DFT results

At the harmonic transition-state theory on optB88-vdW//rev-vdW-DF2 level, SiH2I2(ads) → SiHI2(ads) + H(ads) on C54 TiSi2(111) (Si termination, N(CH3)2 precoverage 3.7 nm⁻²) (1.36 nm² cell) (remark: the same calculation in rev-vdW-DF2 missed its lab check on clean surfaces' barriers; it may split as it lands) shows a log10 of the rate constant of the forward reaction in s⁻¹ at 200 °C of 3.4, a log10 of the rate constant of the forward reaction in s⁻¹ at 300 °C of 5.2 and a log10 of the rate constant of the forward reaction in s⁻¹ at 400 °C of 6.4.

According to HSE06, Ir on Zn's site in wurtzite ZnO (P63mc) (charge +1, spin 1, about Cs symmetry, nucleus: O with 4 Zn at 1.96 to 1.97 Å, 5.11 Å from the atom with the most spin, mean of 2 alike) has a Np↑ − Np↓ in the atom's PAW sphere of 0.004 electrons.

At the rev-vdW-DF2//r2SCAN+rVV10 level, the reaction 1/2 Cl2(g) → Cl(surface) on initially unpassivated rhodium (100) surface with chlorine adsorbed to an areal density of 10.5 atoms/nm² (1.15 nm² cell) (remark: r2SCAN+rVV10 missed its lab check; r2SCAN+rVV10's magnetism here may be an artefact) shows a mean energy of reaction for building up this coverage from zero of -1.75 eV and a ΔEr averaged over the coverage interval starting at 7.0 nm⁻² and ending at this coverage of -1.01 eV.

According to B2GP-PLYP-D3(BJ)//ωB97X-D3(BJ), the gas-phase dissociative ionization e⁻ + SbMe2(OiPr) → SbMe2 + OiPr⁺ (rearranged) + 2 e⁻ (remark: not checked against measurements) has a thermodynamic threshold (T = 0 K) of 8.67 eV.

At the HSE06 on r2SCAN geometries level, an O atom (bonded to 1 Ga and 3 Zn; 2.65 Å from the defect) at an O vacancy holding one H (charge -1; as H on metal; the missing O was bonded to 2 Ga and 1 Zn; nearest metals Ga at 1.4 Å, Ga at 2.0 Å, Zn at 2.0 Å, Ga at 3.3 Å and Ga at 3.5 Å) in gallium zinc oxide (amorphous, 1 Ga per 1 Zn) (remark: such values missed their lab check; a learned potential made the glass; metals trap two of the electrons; includes a lasting rearrangement of the glass) shows a ¹⁷O NMR quadrupolar coupling parameter C_Q of 2.28 MHz.

According to RPBE, O vacancy close to the GaN(1-100)/SiO2 interface (0.7 Å into the amorphous SiO2 from interface 1, total charge 0, reaction: the O vacancy + H2 → 2 H on its cations) (remark: one path at one site in one model; an end point may not be fully relaxed; more than one step, with one saddle converged; not checked against measurements) has an Ea (forward) of 1.62 eV.

According to PBE0-D3(BJ) on r2SCAN+rVV10 geometries, the reaction Si-O + H2S → Si-SH + H-O of one molecule with one Si-O bond in amorphous silicon oxycarbide with 9% C and no H (modelled as Si42C10O64) (at one 1.67 Å bond picked as typical, with the attacked Si bonded to 3 O and 1 C, and the leaving O to 2 Si at an angle of 131° to the bond) (remark: the glass is a bond-switching model; the highest of 2 saddles) has a calculated Γ-point band gap of the cell at the transition state of 5.37 eV.

At the optB86b-vdW on r2SCAN geometries level, Zn migration by the interstitial mechanism in ZrB2 (P6/mmm) (remark: not checked against measurements) shows an energy barrier for migration parallel to [001] of 3.36 eV, an upper bound on the barrier to 3D long-range migration, Em of 3.42 eV, a true interstitial energy above the ground-state configuration on a host lattice site of 3.19 eV and an activation energy for migration as a true interstitial, with no stop on a host atom's site of 0.23 eV.

At the r2SCAN level, an O atom (neighbours In at 2.08 Å (which has 5 O), In at 2.08 Å (6 O), Zn at 2.15 Å (5 O), In at 2.50 Å (5 O); 3.76 Å from the defect) at an O vacancy (charge 0; the missing O was bonded to 3 In and 1 Ga; nearest metals In at 1.7 Å, In at 2.3 Å, Ga at 2.5 Å, Ga at 2.8 Å and In at 2.8 Å) in amorphous InGaZnO_x (In/Ga/Zn molar ratio 2/3/1) (remark: such values missed their lab check; a learned potential made the glass) shows a ¹⁷O NMR quadrupolar coupling parameter C_Q of 3.28 MHz and a quadrupole asymmetry parameter η of 0.73.

According to DD-PBE0 on HSE06 geometries, As on Si's site next to Be on Si's site in 4H-SiC (P63mc) (4H polytype, charge 0, spin 1/2, on the hexagonal site of Si and the quasi-cubic site of Si, about C1 symmetry, nucleus: Si with 4 C at 1.86 to 1.90 Å, 1.86 Å from the atom with the most spin, the 2nd highest in isotropic coupling's size of 3 such) (remark: the isotropic part lacks core polarization) has an A_iso(²⁹Si) of 23.3 MHz and an anisotropic HF interaction constant b for ²⁹Si (defined by A∥ = a + 2b) of 0.67 MHz.

At the HSE06 level, Hf on Al's site next to Mg on Al's site in alpha-Al2O3 (R-3c) (in its lowest form at each charge) (remark: not checked against measurements) shows a lowest eigenvalue of the elastic dipole tensor in charge state 0 (positive for lattice expansion) of 20.5 eV, a middle principal value of the elastic dipole tensor Pij at q = 0 (positive = expands the crystal) of 23.2 eV and a highest principal component of the elastic dipole tensor, P_max (charge state 0, positive for expansion of the host) of 25.0 eV.

According to r2SCAN, Zn at the coincidence interface of Rh(111) with Si-terminated 3C-SiC(111) (one solute atom per 0.75 nm², matched at 4:3 surface cells, rotated by 30°, SiC strained by 0.7% and 0.7%) (remark: not checked against measurements; an idealized interface, with no sites tried inside the SiC; the conductor would break within itself first) has an E_seg^FS, solute from a bulk substitutional site in Rh to the Rh fracture surface (negative = binding) of -0.57 eV.